Calculated properties

We ran rSCAN on Na6SbPTe8 (Amm2) (remark: doubtful: it includes the strain energy of another functional's geometry) and found that its ΔEf is -0.62 eV atom⁻¹.
When BiFe (Cmcm, no. 63) is calculated with r²SCAN+rVV10 (remark: not the ground state; doubtful: it includes the strain energy of another functional's geometry), the ΔEf is 0.44 eV atom⁻¹.
When CoCu2SiTe4 (I-42m, no. 121) is calculated with DFT-PBEsol (remark: not the ground state; doubtful: it includes the strain energy of another functional's geometry), the ΔEf is 0.08 eV atom⁻¹.
We ran DFT-r2SCAN on Sb2Sn2O7 (Fd-3m, no. 227) and found that its ΔEf is -1.45 eV atom⁻¹.
When AlCo2Si2 (P-3m1, no. 164) is calculated with DFT-PBEsol, the ΔEf is -0.59 eV atom⁻¹.
When AgIrMoTi (Pmm2, no. 25) is calculated with DFT (LDA), the ΔEf is -0.11 eV atom⁻¹.
When MgCdZn3Se5 (R3m) is calculated with RPBE (remark: doubtful: it includes the strain energy of another functional's geometry), the ΔEf is -0.72 eV atom⁻¹.
When lead zirconium oxide (PbZrO3) (P4mm, no. 99) is calculated with revTPSS, the ΔEf is -2.50 eV atom⁻¹.
When CdPbSSe (Cm) is calculated with PET-OMat-S (machine-learned potential), the ΔEf is -0.51 eV atom⁻¹.
When SnZrSr2O6 (P4/mmm, no. 123) is calculated with DFT-PBE, the ΔEf is -2.74 eV atom⁻¹.
We ran rev-vdW-DF2 on ScB3N4 (C2/m, no. 12) and found that its ΔEf is -1.13 eV atom⁻¹.
We ran PET-MAD-S 1.6 (machine-learned potential) on Ag2PbGeS4 (Ama2) and found that its ΔEf is -0.30 eV atom⁻¹. Measurements on Ag2PbGeS4 (phase not stated) find a formation enthalpy of -303.6 kJ/mol, or -0.3933 eV/atom (298 K, saturated solid solution based on the compound, extrapolated from 240-290 C, EMF).
We ran optB88-vdW on Mg6SSe5 (R3, no. 146) and found that its ΔEf is -1.45 eV atom⁻¹.
We ran SCAN on AuSe2NbO7 (Cmcm, no. 63) (remark: doubtful: it includes the strain energy of another functional's geometry) and found that its ΔEf is -1.32 eV atom⁻¹.
We ran PW91 on CdSnPBi (R3m) (remark: doubtful: it includes the strain energy of another functional's geometry) and found that its ΔEf is 0.00 eV atom⁻¹.
When willemite-II Si3N4 (I-43d) is calculated with DFT (LDA) (remark: doubtful: it includes the strain energy of another functional's geometry), the ΔEf is -1.40 eV atom⁻¹. Experimentally, Si3N4 (β, P63) has a formation enthalpy of -852 kJ/mol.